Computed values

Tl2AgNp3O12 (R-3m) / r2SCAN meta-GGA / volume per atom 16.6 Å³ per atom